Computed values

[r2SCAN meta-GGA] Hf3Y3La (Amm2): near-Fermi-level density of states (DOS, window half-width ≈ 0.4 eV) = 1.344 states/eV per atom, alloy formation enthalpy from the I4/mmm parent compounds Y4Hf3 and La4Hf3 = 5.998 meV atom⁻¹
[r²SCAN+SOC] AlTi2N MAX phase, Na_Al, substitution level 1/8: near-Fermi-level density of states (DOS, window half-width ≈ 0.4 eV) = 0.495 states/eV per atom
[r2SCAN meta-GGA] CaY3 (P63/mmc): near-Fermi-level density of states (DOS, window half-width ≈ 0.4 eV) = 1.801 states/eV per atom
[r2SCAN meta-GGA] Ga2ZnRhSc4 (R-3m), neutral Ga_Zn, cell size N_atoms = 32: near-Fermi-level density of states (DOS, window half-width ≈ 0.4 eV) = 0.487 states/eV per atom
[r²SCAN+D3(BJ)-ATM+SOC] Ga2Sr2Ge (C2/m), neutral V_Ge, cell size N_atoms = 30: near-Fermi-level density of states (DOS, window half-width ≈ 0.4 eV) = 0.429 states/eV per atom
[r2SCAN meta-GGA] GdV4Mn3O12 (Im-3), neutral Mn vacancy, 40-atom cell: near-Fermi-level density of states (DOS, window half-width ≈ 0.4 eV) = 0.290 states/eV per atom, spin polarization near the Fermi level = 99.65 %, total magnetization of the cell = 47 μ_B, highest spin magnetic moment among all atomic sites = 6.789 μ_B
[DFT (PBEsol)] post-perovskite RhCaO3: near-Fermi-level density of states (DOS, window half-width ≈ 0.4 eV) = 0.479 states/eV per atom, spin polarization near the Fermi level = -20.44 %, highest spin magnetic moment among all atomic sites = 0.545 μ_B
[r2SCAN meta-GGA] NbWMo2 (Fm-3m), neutral Mo-on-W antisite, 32-atom cell: near-Fermi-level density of states (DOS, window half-width ≈ 0.4 eV) = 0.468 states/eV per atom
[optB88-vdW] ordered Zr0.5Ti0.5Se2 (P2/m): near-Fermi-level density of states (DOS, window half-width ≈ 0.4 eV) = 0.292 states/eV per atom
[BEEF-vdW] Ta2Si (I4/mcm), Zn_Si, substitution level 1/8: near-Fermi-level density of states (DOS, window half-width ≈ 0.4 eV) = 0.595 states/eV per atom
[r²SCAN-L] Zr6AuSn (Pm-3), In substituting for Sn, 1 in 4: near-Fermi-level density of states (DOS, window half-width ≈ 0.4 eV) = 0.891 states/eV per atom
[HSEsol] AlRh3La2 (R-3m): near-Fermi-level density of states (DOS, window half-width ≈ 0.4 eV) = 0.308 states/eV per atom
[r²SCAN+SOC] SrRuRhP2 (I-4m2): near-Fermi-level density of states (DOS, window half-width ≈ 0.4 eV) = 0.317 states/eV per atom
[AM05] Ga2Sr3As4 (C2/m), Cd_Ga, substitution level 1/6: near-Fermi-level density of states (DOS, window half-width ≈ 0.4 eV) = 0.247 states/eV per atom
[r²SCAN+rVV10] YSi2 (P6/mmm): near-Fermi-level density of states (DOS, window half-width ≈ 0.4 eV) = 0.508 states/eV per atom
[SOGGA] Ta2VFe3 (R-3m): near-Fermi-level density of states (DOS, window half-width ≈ 0.4 eV) = 1.221 states/eV per atom, spin polarization near the Fermi level = -13.26 %, highest spin magnetic moment among all atomic sites = 1.315 μ_B